First-principles data

Within r2SCAN+rVV10, a fully strained (unrelaxed in-plane) epitaxial Ag layer on Zn(0001) is found to have a misfit strain εm of the film, referenced to its own fcc (111) (tensile positive) of -10.0 %.
Within r2SCAN+rVV10, a fully strained (unrelaxed in-plane) epitaxial Au layer on Hf(0001) is found to have a misfit strain εm of the film, referenced to its own fcc (111) (tensile positive) of 9.9 %.
Within r2SCAN+rVV10, a fully strained (unrelaxed in-plane) epitaxial W layer on Ir(100) is found to have an epitaxial strain vs. relaxed bcc (100) of the film material (tension > 0) of -14.3 % and an in-plane misfit strain with respect to fcc (100) of the same atomic volume (positive in tension) of -3.7 %.
a fully strained (unrelaxed in-plane) epitaxial Ta layer on Au(110) was studied in r2SCAN+rVV10, where its in-plane misfit strain with respect to fcc (110) of the same atomic volume (positive in tension) equals -1.2 %.
pseudomorphic Ir on Cu(110) was studied in r2SCAN+rVV10, where its misfit strain εm of the film, referenced to its own fcc (110) (tensile positive) equals -7.1 %.
Within r2SCAN+rVV10, a fully strained (unrelaxed in-plane) epitaxial Al layer on Os(0001) is found to have a misfit strain εm of the film, referenced to its own fcc (111) (tensile positive) of -3.2 %.
Within r2SCAN+rVV10, a fully strained (unrelaxed in-plane) epitaxial Au layer on Rh(111) is found to have a misfit strain εm of the film, referenced to its own fcc (111) (tensile positive) of -7.6 %.
Within r2SCAN+rVV10, pseudomorphic Pd/WC(0001) with a clean, W-terminated substrate is found to have a misfit strain εm of the film, referenced to its own fcc (111) (tensile positive) of 5.7 %.
Within r2SCAN+rVV10, pseudomorphic Ni on Cu(111) is found to have a misfit strain εm of the film, referenced to its own fcc (111) (tensile positive) of 2.7 %.
Within r2SCAN+rVV10, a fully strained (unrelaxed in-plane) epitaxial Ni layer on Pd(100) is found to have a misfit strain εm of the film, referenced to its own fcc (100) (tensile positive) of 12.2 % and a pseudomorphic biaxial strain against a bcc (100) layer at unchanged atomic volume (positive if stretched) of 0.0 %.
pseudomorphic iron on a bare TaC (100) surface was studied in r2SCAN+rVV10, where its epitaxial strain vs. relaxed bcc (100) of the film material (tension > 0) equals 10.3 %.
Within r2SCAN+rVV10, a fully strained (unrelaxed in-plane) epitaxial Pd layer on Al(100) is found to have a misfit strain εm of the film, referenced to its own fcc (100) (tensile positive) of 2.5 %.